Crystal; Space group; Case; Functional; Remark; Hole mass in HSE06, in the heaviest direction [mₑ]
AlSiP; Pmn21; -; HSE06; or more; 50
SiC (silicon carbide); P-3m1; -; HSE06; or more; 50
ZrNb2WO4(AsO4)4; P4; carriers: holes; HSE06; or more; 50
Sr3Fe2O5Cl2; I4/mmm; carriers: holes; HSE06; or more, without spin-orbit coupling; 50
ZnAlAsSe; P-3m1; -; HSE06; or more; 50
ZrNbWO6(AsO4); P42; carriers: holes; HSE06; or more; 50
NaYCu2O4 (sodium yttrium copper oxide); I4/mmm; -; HSE06; or more, without spin-orbit coupling; 50
Si16BC14N; P1; -; HSE06; or more; 50
Be2(NH3)B2N2F4; P1; carriers: holes; HSE06; or more; 50
Sr6PbFe4O10Br4Cl2; P-4m2; carriers: holes; HSE06; or more, without spin-orbit coupling; 50
ordered W0.5Mo0.5S4; Amm2; carriers: holes; HSE06; or more; 50